{"formula": "the reaction Mo(C6H6)2* → Mo(cyclo[CCHCHCHCHCH])(C6H6)* + H* on Mo(321) precovered with 6.6 CO per nm²", "case": "1.67 nm² cell", "xc": "harmonic transition-state theory on rev-vdW-DF2", "remark": "this method missed its lab check on clean surfaces' barriers; may be too fast, as any rise to the separated fragments isn't counted", "log10 of the probability of reaction per impinging gas molecule at 300 °C, provided the layer does not block it": 0.0}